Simulation summary

Compound; Space group; Case; Method; Remark; Result
tetragonal Nd5ZnSe4; I4/m, #87; -; r2SCAN+rVV10; -; "calculated density 6.87 g/cm3; decomposition energy ΔEd (compound minus competing phases) -3 meV/atom; density of states at the Fermi energy 0.35 per eV per atom"
monoclinic Zn2SnGeN4; Pc, #7; -; HSE; -; theoretical band gap 2.18 eV
ScNb2C3; P-3m1; -; r²SCAN; -; "second-highest principal plasma energy divided by the highest 0.89; α_sol (flat surface) 52 %; visible light transmittance of a film 10 nm thick 36 %; plasmonic quality factor −ε1/ε2 at 633 nm 0.00; 633 nm reflectivity 38 %; reflectivity difference ΔR between polarisations at λ = 633 nm 7 points"
spinel Ni2GeO4; -; -; r2SCAN+DMFT at 600 K with no U on the anions; -; "DMFT absorption onset (α = 5 μm⁻¹) in the insulating state 3.8 eV; share of incident solar energy absorbed by a 200 nm thin film in DMFT 2.6 %; α(633 nm) from DMFT 0.0 per μm; reflectance at a wavelength of 633 nm from dynamical mean-field theory 12 %; theoretical paramagnetic bandgap Eg in the dynamical mean-field theory optics calculation 2.4 eV"
CoRu7; P-6m2; -; r²SCAN; -; net magnetization 0.00 Bohr magnetons per atom
rhombohedral TlYS2; R-3m, #166; carriers: electrons; PBEsol, with HSE06's band energies; -; "percentage of n-type resistivity due to acoustic-phonon scattering, rounded to the nearest 5% 15 %; DOS effective mass m*d of electrons with HSE06 band energies 2.08 m_e"
Hf3AlC2 MAX phase; P63/mmc; (0001) surface; r2SCAN+rVV10; -; surface energy γ 2.28 J/m2
tetragonal Os2Be2Al; P4/mbm, #127; -; OFR2; -; "calculated density 12.82 g/cm3; density of states at the Fermi energy 0.49 per eV per atom"
monoclinic SrSn3S4; Pm, #6; -; the Bethe-Salpeter equation for an X-ray absorption spectrum (on r2SCAN's bands); at one of S's 4 sites; BSE absorption cross-section at the first S K-edge peak 0.33 Mb
Na3Sr2SbO6; Fddd; -; PBE0; -; V/N 14.4 Å³ per atom
pseudobrookite-type FeTi2O5; -; -; Boltzmann equation in r2SCAN; -; "proportion of κL due to wave-like phonon tunnelling at 300 K (Boltzmann equation, r2SCAN) 9.73 %; mean phonon Γ/ω at 300 K (r2SCAN BTE) 3.40 %"
TlIBr; Pnna; -; r2SCAN+rVV10; -; "calculated density 5.81 g/cm3; cohesive energy per atom 2.35 eV atom⁻¹"
MnFe4; Fmmm; (010) surface; r²SCAN; -; WF 4.51 eV
TiV3O8; P1; -; r2SCAN+U; without scattering by spins; "κL along a at 300 K (BTE, r2SCAN+U) 8.15 W/m-K; r2SCAN+U phonon thermal conductivity in the b direction at 300 K from the Boltzmann transport equation 6.74 W/m-K; lattice thermal conductivity along the c axis at 300 K (BTE, r2SCAN+U) 6.26 W/m-K; largest eigenvalue of κ_lat (r2SCAN+U, phonon BTE, T = 300 K) 8.21 W/m-K; directionally averaged isotopically pure lattice thermal conductivity κ_lat at 300 K from the Boltzmann transport equation with r²SCAN+U 7.07 W/m-K"
orthorhombic AgAlO2; -; -; HSE06, of the electrons alone, at long wavelengths; -; "linear birefringence 0.015; refraction index 1.876"
tetragonal AgCuZnSnTe4; I-4, #82; -; HSE; -; theoretical band gap 0.43 eV